DFT results

Formula	Symmetry	Functional	Result
Pt<sub>3</sub>Ni<sub>3</sub>Zr<sub>2</sub>	Pmmm	r2SCAN	mean Bader charge (Zr) 1.81 e; mean Bader charge (Ni) -0.21 e; mean Bader charge (Pt) -1.00 e
VNa<sub>2</sub>PN<sub>4</sub>	I-4	r2SCAN	mean Bader charge (Na) 0.86 e; mean Bader charge (V) 2.03 e; mean Bader charge (P) 3.57 e; mean Bader charge (N) -1.83 e
ordered LaIn<sub>0.5</sub>Ga<sub>0.5</sub>O<sub>3</sub>	P2<sub>1</sub>/c	r2SCAN	mean Bader charge (La) 2.15 e; mean Bader charge (In) 1.93 e; mean Bader charge (Ga) 1.99 e; mean Bader charge (O) -1.37 e
YCr6S8	R-3	r2SCAN	mean Bader charge (Y) 2.10 e; mean Bader charge (Cr) 1.13 e; mean Bader charge (S) -1.11 e
Fr3RhF7	P4/mbm	r2SCAN	mean Bader charge (Fr) 0.95 e; mean Bader charge (Rh) 2.00 e; mean Bader charge (F) -0.69 e
AgK<sub>2</sub>Rb<sub>3</sub>Br<sub>6</sub>	C2/m	r²SCAN+rVV10	mean Bader charge (Rb) 0.83 e; mean Bader charge (K) 0.83 e; mean Bader charge (Ag) 0.55 e; mean Bader charge (Br) -0.78 e
In<sub>3</sub>CuSr<sub>3</sub>	C2/m	r2SCAN	mean Bader charge (Sr) 1.30 e; mean Bader charge (Cu) -0.77 e; mean Bader charge (In) -1.05 e
AlAu<sub>2</sub>Cu<sub>3</sub>	Cmmm	r2SCAN	mean Bader charge (Cu) -0.12 e; mean Bader charge (Au) -0.56 e; mean Bader charge (Al) 1.48 e
La<sub>8</sub>Si<sub>5</sub>Sb	I-4	r2SCAN	mean Bader charge (La) 1.38 e; mean Bader charge (Si) -1.88 e; mean Bader charge (Sb) -1.67 e
spinel CuCo2Se4	Fd-3m	r2SCAN	mean Bader charge (Cu) 0.45 e; mean Bader charge (Co) 0.58 e; mean Bader charge (Se) -0.40 e
CoMg<sub>5</sub>O<sub>6</sub>	C2/m	r²SCAN+U	mean Bader charge (Mg) 1.75 e; mean Bader charge (Co) 1.32 e; mean Bader charge (O) -1.67 e
Nb5VW4	P4/mmm	r2SCAN	mean Bader charge (Nb) 0.55 e; mean Bader charge (V) 0.17 e; mean Bader charge (W) -0.73 e
Heusler LaAu2In	Fm-3m	r2SCAN	mean Bader charge (La) 1.61 e; mean Bader charge (Au) -0.97 e; mean Bader charge (In) 0.33 e
Ba<sub>3</sub>GeS<sub>5</sub>	Pnma	r²SCAN+rVV10	mean Bader charge (Ba) 1.50 e; mean Bader charge (Ge) 1.42 e; mean Bader charge (S) -1.18 e
CuIrRh<sub>4</sub>	C2/m	r2SCAN	mean Bader charge (Rh) -0.02 e; mean Bader charge (Ir) -0.15 e; mean Bader charge (Cu) 0.22 e
GaCu<sub>6</sub>Y<sub>12</sub>	Im-3	r2SCAN	mean Bader charge (Cu) -1.86 e; mean Bader charge (Ga) -2.57 e